Calculated properties

1. B2 PrCd (100) on top of t-HfO₂ (001): r2SCAN+rVV10 shortest distance across the interface 2.32 Å, interface dipole barrier -1.31 eV
2. rhombohedral Bi (011̄2) on top of orthorhombic Ag₂GeS₃ (110): r2SCAN+rVV10 shortest distance across the interface 2.82 Å, interface dipole barrier -1.29 eV
3. P63/mmc AuSn(0001) on Pnma GdScO3(110): r2SCAN+rVV10 shortest distance across the interface 2.15 Å, interface dipole barrier 1.79 eV
4. face-centered cubic Pd (100) on top of cubic TiPtSn (100): r2SCAN+rVV10 shortest distance across the interface 2.59 Å, interface dipole barrier 0.71 eV
5. Pnma NiSi(001) on Pmn21 AgCu2PS4(110): r2SCAN+rVV10 shortest distance across the interface 2.19 Å, interface dipole barrier 0.20 eV
6. P63/mmc Ho(10-10) on I4/mmm Ba2HfS4(001): r2SCAN+rVV10 shortest distance across the interface 2.64 Å, interface dipole barrier 1.48 eV
7. Im-3m Ta(100) on Fm-3m MgO(100): r2SCAN+rVV10 shortest distance across the interface 2.44 Å, interface dipole barrier 2.42 eV
8. Fm-3m NiSi2(110) on P42/mnm MgF2(110): r2SCAN+rVV10 shortest distance across the interface 2.31 Å, interface dipole barrier 0.21 eV